First-principles data

Q: What does DFT (PBEsol) give for the band of the N-H stretch of weakly hydrogen-bonded NH2 bonded to Hf and Si (the higher in wavenumber of 2 such; one mode per cell) at the reacting site after the step N-H* + Hf(NEtMe)4 → N-Hf(NEtMe)3* + HNEtMe on α-cristobalite SiO2(101) with 4.9 NH2 per nm² (1.6 nm² cell) (remark: not checked against measurements; one of several forms of this termination; the product may have lower forms; rough, from few k-points)?
A: The IR intensity per cell summed over both in-plane directions is 76 km/mol.